Within vdW-DF3-opt1, CsAu$_{2}$F$_{7}$(001) in C2/c (thickness t = 12.6 Å) (remark: doubtful: it includes the strain energy of another functional's geometry) is found to have a surface energy σ of 0.16 J/m2.

Within DFT-LDA, Mg$_{2}$LaZn$_{2}$ in I4/mmm is found to have a theoretical band-gap energy of 0.00 eV.

LaZn2Al2 in I4/mmm was studied in MVS, where its density of states within about 0.4 eV of the Fermi energy equals 0.273 states/eV per atom.

Within PET-MAD-S 1.6 (machine-learned potential), TiV$_{2}$Sn in P4$_{2}$/mmc (remark: doubtful: the cell is unstable against strain in DFT) is found to have an elastic modulus C$_{44}$ of 26.45 GPa and a ν$_{VRH}$ of 0.374.

Within HSE06 hybrid DFT, the point defect Ru$_{Sn}$ in orthorhombic dicadmium stannate (1-in-4 replacement) (remark: doubtful) is found to have a theoretical width of the largest electronic gap close to E$_{F}$ of 1.371 eV.

A neutral Si-on-Fe antisite in CaFe2SiP in I4mm (25-atom cell, from the pure elements) was studied in DFT-LDA (remark: doubtful: it includes the strain energy of another functional's geometry), where its energy of formation equals 1.67 eV.

SnGe$_{2}$C$_{3}$Si$_{2}$ in P1 was studied in r2SCAN meta-GGA (remark: doubtful: the gap is so narrow that the bands may be inverted), where its m$_{e}$* equals 0.23 m_0.

In$_{6}$Al$_{3}$GaP$_{2}$As$_{8}$ in C2 was studied in HSE06 hybrid DFT, where its crystal density equals 4.913 g/cc, its average nearest-neighbor distance equals 2.513 Å, its lattice parameter a equals 5.867 Å, its b lattice parameter equals 29.48 Å, its c lattice constant equals 5.866 Å and its conventional unit-cell parameter β equals 90.15 °.